Simulation summary

Hf7Sb2As2 in Imm2 was studied in DFT (r2SCAN), where its formation energy from the elements equals -0.7 eV atom⁻¹.
NaTiSe4 in P21/c was studied in DFT (r2SCAN), where its avg. Bader charge (Na) equals 0.88 e, its avg. Bader charge (Ti) equals 1.67 e and its avg. Bader charge (Se) equals -0.64 e.
Ra2NpAmO6 in Fm-3m was studied in DFT (r2SCAN), where its electron band mass equals 7.40 mₑ.
Within r²SCAN+rVV10, the zirconium titanium sulfide ZrTiS4 in P-3m1 is found to have an elastic tensor component C11 of 146 GPa, an elastic tensor component C12 of 29.9 GPa, an elastic tensor component C13 of 9.0 GPa, an elastic tensor component C33 of 39.7 GPa, an elastic tensor component C44 of 11.7 GPa and an elastic tensor component C14 of -3.0 GPa.
Within DFT (r2SCAN), the nickel gold antimonide NiAuSb in F-43m is found to have a d_NN(Ni–Au) of 2.61 Å and a d_NN(Ni–Sb) of 2.61 Å.
Within DFT (r2SCAN), the strontium cerium nitride SrCe2N3 in P6_3/mmc is found to have a net spin moment of 0.0 μB/atom.
(NH4)2SnCl6 in Fm-3m was studied in r²SCAN + spin-orbit coupling, where its band gap E_g including spin-orbit coupling (r2SCAN) equals 2.79 eV.
BeSeO3·H2O in P212121 was studied in DFT (r2SCAN), where its K_0 equals 28 GPa.
Within r²SCAN+U, the silver magnesium cobalt fluoride AgMgCo2F8 in Amm2 is found to have an electron effective mass along b of 9.0 mₑ and an effective mass of electrons along the crystallographic a axis of 12 mₑ.
Within DFT (r2SCAN), the calcium iridium palladium silicide Ca2IrPd3Si4 in P-4m2 is found to have an unscreened Drude plasma frequency ħω_p of 4.74 eV, a minimum unscreened plasma energy over polarizations of 3.06 eV, a lowest plasmon energy of 17.37 eV, a LSPR quality factor −ε′/ε″ (λ = 633 nm) of 0.55, a solar absorptance of an opaque sample of 37 % and a light transmittance τ_v of a 10 nm layer of 31 %.
Within DFT (r2SCAN), the Mn-Ag-Au-Al compound MnAgAuAl in F-43m is found to have a L* value of 71, an a* coordinate in CIELAB color space of 20, a b* (CIELAB color) of -2 and a CIE 1976 a,b chroma of 20.
Within r²SCAN+U, Cs2UOCl5 in I4mm is found to have a d_NN(U–O) of 1.81 Å, a d_NN(U–Cl) of 2.59 Å and a d_NN(Cs–Cl) of 3.71 Å.
Within DFT (r2SCAN), TiPdZn in I4mm is found to have a Ti 3d partial density of states at the Fermi level per eV per Ti atom of 1.07, a Pd 4d partial density of states at the Fermi level per eV per Pd atom of 0.098 and a Zn 3d partial density of states at the Fermi level per eV per Zn atom of 0.014.
cubic lutetium digermanate was studied in DFT (r2SCAN), where its K_0 equals 226 GPa.
Within DFT (r2SCAN), the Y-Mg-Zr compound YMg6Zr in P-6m2 is found to have a formation energy from the elements of 0.0 eV atom⁻¹.
the Ba-Rh-Pt-Sn compound Ba8RhPt2Sn in Cmmm was studied in DFT (r2SCAN), where its d_NN(Ba–Rh) equals 3.01 Å, its d_NN(Ba–Pt) equals 3.16 Å and its d_NN(Ba–Sn) equals 3.43 Å.
Within DFT (r2SCAN), the strontium bismuth scandium oxide Sr2BiScO6 in Fm-3m is found to have an E_above_hull of 47 meV per atom, an atomisation energy per atom of 5.32 eV atom⁻¹, a ρ of 6.23 g cm⁻³ and a SOC-corrected formation energy of -2.583 eV atom⁻¹.
Bi4O5I2 in P21 was studied in DFT (r2SCAN), where its formation energy from the elements equals -1.2 eV atom⁻¹.
Within r²SCAN+U shifted to the HSE06 gap, the bismuth iron gallium oxide Bi2FeGaO6 in P2_1/c is found to have a static refractive index n(0) of 2.48, an ion-clamped dielectric constant of 6.16, an index of refraction at 589 nm of 2.61, a static electronic birefringence of 0.037, a 589 nm birefringence of 0.043 and an Abbe's number of 14.
Within r²SCAN+rVV10 shifted to the HSE06 gap, Cs2PS5 in P-1 is found to have a static refractive index n(0) of 2.03, an ion-clamped dielectric constant of 4.11, an index of refraction at 589 nm of 2.11, a static electronic birefringence of 0.211, a 589 nm birefringence of 0.251 and an Abbe's number of 17.
Within r²SCAN+U, the barium lanthanum titanium oxide Ba2LaTi2O7 in I4/mmm is found to have a size of the La NMR quadrupolar coupling C_Q of 4.93 MHz, a highest La NQR frequency of 1.03 MHz, a zz component of the Ti electric-field-gradient tensor in its principal axis system of -1.05 ×10²¹ V/m², an asymmetry parameter of the electric field gradient at Ti of 0.86, a size of the Ti NMR quadrupolar coupling C_Q of 6.29 MHz and a highest Ti NQR frequency of 1.24 MHz.
Al9CrO12(BO3)2 in P1 was studied in r²SCAN+U, where its electron band mass equals 20.00 mₑ.
Sc4AgInAl2 in R-3m was studied in DFT (r2SCAN), where its formation energy from the elements equals -0.4 eV atom⁻¹.
Y5Cu2Au3Al15 in I4mm was studied in DFT (r2SCAN), where its unscreened Drude plasma frequency ħω_p equals 4.16 eV, its minimum unscreened plasma energy over polarizations equals 3.04 eV, its lowest plasmon energy equals 14.11 eV, its LSPR quality factor −ε′/ε″ (λ = 633 nm) equals 0.03, its solar absorptance of an opaque sample equals 40 % and its light transmittance τ_v of a 10 nm layer equals 18 %.